| formula | theory | remark | result |
|---|---|---|---|
| ZnSe(110) (F-43m) covered by HfGeTe$_4$(010) (Cmc2$_1$) | r2SCAN+rVV10 | - | work of separation per unit area 0.290 J/m^2; shortest nearest-neighbor distance across the interface 3.04 Å; interface dipole potential -0.513 eV |
| Ag(001)/Na$_2$O(110) interface | r2SCAN+rVV10 | - | equilibrium interfacial distance d$_0$ 2.40 Å |
| CaCd$_2$P$_2$(0001) (P-3m1) covered by Pt$_2$Si$_3$(0001) (P6$_3$/mmc) | r2SCAN+rVV10 | this method failed a lab check: work of separation | work of separation per unit area 1.26 J/m^2 |
| LaRh(010) (Cmcm) covered by Ir(110) (Fm-3m) | r2SCAN+rVV10 | - | work of separation per unit area 4.07 J/m^2; shortest nearest-neighbor distance across the interface 2.76 Å; V$_{CPD}$ 2.13 eV |
| InSe(0001) (R3m) covered by Co$_2$Si(100) (Pnma), lattice match 2 | r2SCAN+rVV10 | - | shortest nearest-neighbor distance across the interface 2.27 Å; interface dipole potential -0.645 eV |
| HfO$_2$(110) (Fm-3m) covered by MoO$_2$(10-1) (P2$_1$/c), lattice match 3 | r2SCAN+rVV10 | this method failed a lab check: work of separation | work of separation per unit area 1.42 J/m^2 |
| Zr3Mo on amorphous HfO2 | r2SCAN with HSE06 band edges | a learned potential made the glass; doubtful | barrier height Φ$_{Bp}$ 4.34 eV |
| vertical PbO/PtTe$_2$ heterostructure of monolayers | r2SCAN+rVV10 with HSE06 band edges | - | barrier height for electrons going from PtTe$_2$ to PbO 1.84 eV |
| R-3m RbErO2(0001) on F-43m GaAs(100), fit 2 | r2SCAN+rVV10 with HSE06 band edges | 4f levels left out | barrier height for holes going from RbErO$_2$ to GaAs 0.426 eV; barrier height for electrons going from GaAs to RbErO$_2$ 4.21 eV |
| ZnP$_2$(001) (P4$_3$2$_1$2) covered by Hf$_2$S(0001) (P6$_3$/mmc) | r2SCAN+rVV10 | - | shortest nearest-neighbor distance across the interface 2.46 Å; interface dipole potential 0.406 eV |
| Bi$_2$Te$_2$S(0001) (R-3m) grown on NaLuS$_2$(0001) (R-3m) | r2SCAN+rVV10 with HSE06 band edges | - | barrier height for holes going from Bi$_2$Te$_2$S to NaLuS$_2$ -0.318 eV; barrier height for electrons going from NaLuS$_2$ to Bi$_2$Te$_2$S -3.33 eV |
| Rb$_2$PtS$_2$(001) (Immm) grown on CuAlS$_2$(110) (I-42d) | r2SCAN+rVV10 with HSE06 band edges | - | barrier height for holes going from Rb$_2$PtS$_2$ to CuAlS$_2$ 1.96 eV; barrier height for electrons going from CuAlS$_2$ to Rb$_2$PtS$_2$ 1.23 eV |